{"compound": "R8 germanium", "space_group": "R-3", "method": "AM05", "density of states within about 0.2 eV of the Fermi level [states/eV per atom]": 0.128}
{"compound": "K2TeBr3I3", "space_group": "R3m", "method": "PET-OMat-S (machine-learned potential)", "volume [Å³ per atom]": 42.8}
{"compound": "Si3Ge2Sn", "space_group": "P3m1", "method": "PET-MAD-S 1.6 (machine-learned potential)", "lowest optical phonon at the zone centre (negative if imaginary) [cm⁻¹]": 57.30}
{"compound": "Ge2 Ni3 Pd1 Si2", "space_group": "Pm", "system": "-2% [100] uniaxial strain", "method": "DFT (PBE)", "lattice constant a [Å]": 5.290, "lattice constant b [Å]": 3.480, "lattice constant c [Å]": 5.929, "density [g/cm³]": 7.362, "mean distance to the nearest neighbour [Å]": 2.345, "shortest distance from Ni to its first shell of neighbours [Å]": 2.308}
{"compound": "strontium niobium tin oxide Sr2NbSnO6", "space_group": "I4/m", "method": "DFT (PBEsol)", "volume [Å³ per atom]": 13.7}
{"compound": "Ge1 Si1 Ta1 Ti1", "space_group": "Pmmn", "system": "+1.2% equibiaxial strain in (100)", "method": "DFT (r2SCAN)", "lattice constant a [Å]": 3.565, "lattice constant b [Å]": 4.689, "lattice constant c [Å]": 7.612, "density [g/cm³]": 8.601, "mean distance to the nearest neighbour [Å]": 2.572, "shortest distance from Si to its first shell of neighbours [Å]": 2.538}
{"compound": "In2GaAlO6", "space_group": "R3", "system": "+3% biaxial strain in the (11-20) plane", "method": "DFT (LDA)", "calculated band gap [eV]": 1.70}
{"compound": "Al3 As1 P2", "space_group": "P-3m1", "system": "+2% equibiaxial strain in (0001)", "method": "DFT (LDA)", "density of states within about 0.2 eV of the Fermi level [states/eV per atom]": 0.347}
{"compound": "Bi2 Sb4 Te9", "system": "nanosheet, in-plane strain: +2%, biaxial", "method": "PET-MAD-S 1.6+D3(BJ) (machine-learned potential)", "energy relative to the unstrained cell [meV/atom]": 5.012, "mean in-plane stress, positive in tension [N/m]": 1.242}
{"compound": "L21 YAu2In", "method": "MS2", "remark": "doubtful: it includes the strain energy of another functional's geometry", "energy of formation [eV per atom]": -0.77}
{"compound": "Co1 Pd3 Se2 Te2", "space_group": "P3m1", "method": "MACE-MPA-0 (machine-learned potential)", "volume [Å³ per atom]": 19.6}
{"compound": "Ge1 O1 S4 Ti3", "space_group": "P-6m2", "method": "LAK", "calculated band gap [eV]": 0.00}